formula, symmetry, case, functional, remark, formation energy [eV/atom]
tetragonal UAsSe, P4/nmm, -, r2SCAN meta-GGA, -, -1.34
cubic Y3ZnN, Pm-3m, -, HSE06 hybrid DFT, doubtful: it includes the strain energy of another functional's geometry, -0.90
tetragonal LaTa2Sn2, I4/mmm, -, BEEF-vdW, doubtful: it includes the strain energy of another functional's geometry, -0.17
PbSnSe2, -, 2D form, r2SCAN meta-GGA, doubtful: it includes the strain energy of another functional's geometry, -0.38